SnSi4C3Ge2 (I-4m2), (100) surface, 6.9 Å film by DFT-PBEsol → mean distance to the nearest neighbour 2.004 Å, distance between the film's outermost nuclei 6.611 Å, shortest distance between two atoms 1.804 Å
Cu2Sb-type manganese aluminum germanide, (001) slab, 11.7-Å-thick slab by DFT-PBEsol → mean distance to the nearest neighbour 2.552 Å, distance between the film's outermost nuclei 9.465 Å, shortest distance between two atoms 2.517 Å
TaMoS4 (C2/m), 2D form, 2-layer slab by PBE+D3(BJ) → mean distance to the nearest neighbour 2.422 Å, height between the outermost atoms 9.119 Å, mean spacing of the layers 5.976 Å
rock-salt europium(II) oxide, (001) slab, 5.1-Å-thick slab by DFT-PBE → mean distance to the nearest neighbour 2.353 Å, distance between the film's outermost nuclei 2.569 Å, shortest distance between two atoms 2.353 Å